DFT results

amorphous SiO2 surface with OH at an areal density of 4.1 nm⁻², Si atom (in C2H8NSi; bonded to 2 H and N, and to O of the surface) of the adsorbed product of the step O-SiH(NMe2)2* → O-SiH2(NMe2)* + MeN=CH2 (earlier: SiH(NMe2)3 binds at O-H and loses NMe2 as HNMe2), adsorbed at a surface density of 0.69 × 10¹⁴ per cm² by r²SCAN on r²SCAN+rVV10 geometries (remark: one small patch, and a learned potential made the glass; the surface is metastable, as it has a lower form; the product may have lower forms) -> Bader effective charge of silicon in the ground state 2.89 e, Si Bader charge (core-hole state, incl. hole charge) 2.52 e, adsorbate Bader electron gain in the core-hole state (overstates charge transfer) 0.23
Si(100)-(2×1):F with F–Si–Si–F dimers, surface Si atom (bonded to 3 Si, and to Cl of the adsorbate; 1.5 Å below the adsorbate-free surface's top heavy atom) beside reacted BCl3 (split into BCl2F (with F from the slab, with no bond to the surface) and Cl (on Si)), adsorbed at a surface density of 0.85 × 10¹⁴ per cm² by r²SCAN on r²SCAN+rVV10 geometries (remark: other products may be lower) -> Bader effective charge of silicon in the ground state 0.74 e, Si Bader charge (core-hole state, incl. hole charge) -0.49 e